Task: estimate the MACE-MPA-0+D3(BJ) (machine-learned potential) result for ordered Hg0.25Zn0.75S (P-43m).
Answer: E_f -0.69 eV per atom

Q: What does PET-OMat-S (machine-learned potential) give for HfTiCu4In2 (P4/mmm)?
A: The E_f is -0.14 eV per atom.

Q: What does DFT-LDA give for RbK2TaSe4 (I-42m) (remark: doubtful: it includes the strain energy of another functional's geometry)?
A: The E_f is -1.02 eV per atom.

Q: What does rVV10 give for C2MgN2S2 (P2_1/c)?
A: The E_f is -0.30 eV per atom.